Simulation summary

According to r2SCAN meta-GGA, one S atom captured by the Pt monovacancy in cubic PtAl2 (space group Fm-3m) (S adjacent to 8 Al) has a lowest of the three local vibrational mode energies of S (host atoms fixed) of 18 meV, a ħω_2 of S in the frozen host (ω1 ≤ ω2 ≤ ω3) of 18 meV and a vibrational quantum hν of S in a rigid host (stiffest of three modes) of 18 meV. According to r2SCAN meta-GGA, one S atom captured by the Al monovacancy in cubic AuAl2 (space group Fm-3m) (S with 4 Au and 6 Al neighbors) has a lowest of the three local vibrational mode energies of S (host atoms fixed) of 21 meV, a ħω_2 of S in the frozen host (ω1 ≤ ω2 ≤ ω3) of 21 meV and a vibrational quantum hν of S in a rigid host (stiffest of three modes) of 21 meV. At the r2SCAN meta-GGA level, interstitial S diffusion in cubic RhAl (space group Pm-3m) (S surrounded by 4 Al and 2 Rh at the rate-determining saddle point for three-dimensional diffusion) shows a vibrational quantum of S for the lower of two modes orthogonal to the reaction coordinate (rigid host) of 55 meV and a higher vibrational energy ħω of S perpendicular to the migration path (host atoms fixed) of 67 meV.